Calculated properties

| Formula | Space group | Case | Functional | Thermopower at 600 K for a doping level of 1e+18 cm⁻³ [uV/K] | Thermopower at 600 K for a doping level of 1e+19 cm⁻³ [uV/K] | Thermopower at 600 K for a doping level of 1e+20 cm⁻³ [uV/K] | Thermopower at 600 K for a doping level of 1e+21 cm⁻³ [uV/K] |
|---|---|---|---|---|---|---|---|
| GeNb2O6 | #15 | free carriers (electrons) | HSE06 + spin-orbit coupling | -743 | -545 | -347 | -157 |